DFT results

compound	space group	system	functional	remark	result
NaFeAs	P4/nmm	+2.4% biaxial strain in the (001) plane, other dimensions held	PBE	-	N(E) within ~0.2 eV of E$_{F}$ 0.481 states/eV per atom
hafnium titanium carbide HfTiC$_{2}$	P4/mmm, No. 123	-	PBE	-	N(E) within ~0.2 eV of E$_{F}$ 0.149 states/eV per atom
TaMoS$_{2}$Se$_{2}$	P3m1, No. 156	-	SCAN	-	N(E) within ~0.2 eV of E$_{F}$ 0.416 states/eV per atom
titanium niobium nitride Ti$_{2}$NbN$_{3}$	I4/mmm, No. 139	-	PBEsol	-	N(E) within ~0.2 eV of E$_{F}$ 0.418 states/eV per atom
B2 nickel monoaluminide	Pm-3m, No. 221	+1.6% biaxial strain in the (110) plane, other dimensions held	PBEsol	-	N(E) within ~0.2 eV of E$_{F}$ 0.423 states/eV per atom; ⟨v$_{F}$⟩ 7.270 10⁵ m/s; elastic strain energy 7.172 meV per atom; mean in-plane stress σ$_{∥}$ (positive = tensile) 6.054 GPa
intermetallic AuIn$_{3}$	C2/m, No. 12	-	PBEsol	-	N(E) within ~0.2 eV of E$_{F}$ 0.412 states/eV per atom
Pt4GeSi3	Pm	-	r2SCAN	-	N(E) within ~0.2 eV of E$_{F}$ 0.213 states/eV per atom
intermetallic CoNi$_{2}$Cu$_{2}$	R3m, No. 160	-0.5% biaxial strain in the (0001) plane	PBE	-	N(E) within ~0.2 eV of E$_{F}$ 0.937 states/eV per atom; spin polarisation of the electronic states near the Fermi level -53.35 %; maximum local spin moment 1.604 μ_B
intermetallic TiWCo$_{4}$	F-43m, No. 216	-	LDA (VWN)	-	N(E) within ~0.2 eV of E$_{F}$ 1.732 states/eV per atom; spin polarisation of the electronic states near the Fermi level -6.05 %; maximum local spin moment 0.204 μ_B
titanium molybdenum nitride TiMoN	P3m1, No. 156	-	PBE	-	N(E) within ~0.2 eV of E$_{F}$ 0.401 states/eV per atom; ⟨v$_{F}$⟩ 4.932 10⁵ m/s
PdNi$_{3}$GeSi$_{3}$	Pm, No. 6	-	r2SCAN	-	N(E) within ~0.2 eV of E$_{F}$ 0.298 states/eV per atom
dicobalt germanide (Co$_{2}$Ge)	P6$_{3}$/mmc, No. 194	at 16 GPa	LAK	-	N(E) within ~0.2 eV of E$_{F}$ 0.735 states/eV per atom
intermetallic Pd$_{2}$Pt$_{3}$Ni$_{3}$	Pmmm, No. 47	-	PBE	-	N(E) within ~0.2 eV of E$_{F}$ 1.589 states/eV per atom; spin polarisation of the electronic states near the Fermi level -44.68 %; maximum local spin moment 0.745 μ_B
intermetallic W$_{2}$Ru$_{3}$	Fmmm, No. 69	on the lattice of W2Mo3	LDA	-	N(E) within ~0.2 eV of E$_{F}$ 1.520 states/eV per atom
B2 ruthenium monosilicide	-	+1.2% shear strain between [001] and [110]	PBE	doubtful	N(E) within ~0.2 eV of E$_{F}$ 0.141 states/eV per atom
intermetallic Ag$_{3}$Cu$_{3}$Sn$_{2}$	Pm, No. 6	+4.5% shear strain between [010] and [100]	PW91	-	N(E) within ~0.2 eV of E$_{F}$ 0.287 states/eV per atom